Computed values

Crystal, Symmetry, Case, Method, Isomer shift against Ru metal (Ru) [mm/s], Quadrupole coupling (Ru) [mm/s], Field gradient Vzz (Ru) [×10²¹ V/m²], Field gradient's asymmetry (Ru)
tetragonal Ba2RuRhSi2, P-4m2, Ru-99 Mossbauer data, r2SCAN+rVV10, -0.31, 0.41, 5.33, 0.00